formula	space group	system	method	result
Al10Cu2Rh3Pt	Amm2	-	DFT (PBEsol)	density of electronic states g(E) within roughly 0.4 eV on either side of the Fermi level 0.287 states/eV per atom
UAuSb2	P4/nmm	+1% biaxial strain in the (001) plane	DFT (r2SCAN)	density of electronic states g(E) within roughly 0.4 eV on either side of the Fermi level 0.709 states/eV per atom; spin polarization around the Fermi energy 12.45 %; largest on-site spin moment 2.461 Bohr magnetons
CrPt5P	P4/mmm	spins alternating (100) planes	DFT (r2SCAN)	density of electronic states g(E) within roughly 0.4 eV on either side of the Fermi level 0.707 states/eV per atom; largest on-site spin moment 3.333 Bohr magnetons; ΔE vs. ferromagnetic start 129.8 meV per Cr atom
Ga2In2B2AsSb5	Pmm2	at 3 GPa	SCAN	density of electronic states g(E) within roughly 0.4 eV on either side of the Fermi level 0.048 states/eV per atom
ordered Y3Ag2Al0.5Ga0.5	C2/m	+1.6% biaxial strain parallel to (010)	hybrid DFT (HSE06)	density of electronic states g(E) within roughly 0.4 eV on either side of the Fermi level 0.603 states/eV per atom; E_strain 4.248 meV/atom; mean biaxial stress (tension positive) 1.693 GPa
Ni6Ta7	R-3m	-	DFT (LDA)	density of electronic states g(E) within roughly 0.4 eV on either side of the Fermi level 0.956 states/eV per atom
CoAlSn	Pnma	-	DFT (r2SCAN)	density of electronic states g(E) within roughly 0.4 eV on either side of the Fermi level 0.534 states/eV per atom
Mo3NbSe7Te	P3m1	-1% biaxial strain parallel to (0001)	rev-vdW-DF2	density of electronic states g(E) within roughly 0.4 eV on either side of the Fermi level 0.322 states/eV per atom; E_strain 2.856 meV/atom; mean biaxial stress (tension positive) -2.039 GPa
CoFeBi2O8	Cmmm	+1.5% biaxial strain in the (100) plane	optPBE-vdW	density of electronic states g(E) within roughly 0.4 eV on either side of the Fermi level 0.401 states/eV per atom; spin polarization around the Fermi energy -45.10 %
NiCuCo4Ru6	P3m1	-	DFT (r2SCAN)	density of electronic states g(E) within roughly 0.4 eV on either side of the Fermi level 0.824 states/eV per atom; spin polarization around the Fermi energy -29.62 %; largest on-site spin moment 2.019 Bohr magnetons
ordered Hf0.5Zr0.5Ti2MoC3	Pm	-	DFT (r2SCAN)	density of electronic states g(E) within roughly 0.4 eV on either side of the Fermi level 0.464 states/eV per atom; spin polarization around the Fermi energy -3.82 %; largest on-site spin moment 0.495 Bohr magnetons
ordered YSi1.25Ge0.75	C2	lattice parameters set to Y4Sn3Si5 values	DFT (PBEsol)	density of electronic states g(E) within roughly 0.4 eV on either side of the Fermi level 0.425 states/eV per atom
ordered Cu2PbSe0.5S0.5Te2	Cm	-	MS2	density of electronic states g(E) within roughly 0.4 eV on either side of the Fermi level 0.538 states/eV per atom
Si5Ge6C	Pm	at a pressure of 6 GPa	rev-vdW-DF2	density of electronic states g(E) within roughly 0.4 eV on either side of the Fermi level 0.075 states/eV per atom
Pd5Ni5Ta2	Pmmm	-	BEEF-vdW	density of electronic states g(E) within roughly 0.4 eV on either side of the Fermi level 0.797 states/eV per atom
GeSi3C3Sn	P3m1	uniaxial [0001] strain of -2%	DFT (PBEsol)	density of electronic states g(E) within roughly 0.4 eV on either side of the Fermi level 0.131 states/eV per atom; tension-positive uniaxial stress -5.042 GPa